DFT results

Calculations on a surface W atom (bonded to 2 O and 10 W, and to Cl of the adsorbate; 1.1 Å below the adsorbate-free surface's top heavy atom) beside reacted MoO2Cl2 (split into ClMoO2 (on W) and Cl (on W)) on W(110)-(2×1) with 0.5 ML of O in threefold hollow sites (coverage 0.88 per nm²) with RPBE ΔSCF on r2SCAN+rVV10 geometries (remark: its lab check passed, but had no case like this; other products may be lower) yield a W 4f7/2 binding energy (referenced to the Fermi level, calibrated to one measured line) of 31.90 eV and a W 4f7/2 binding energy shift relative to the substrate peak of 0.51 eV.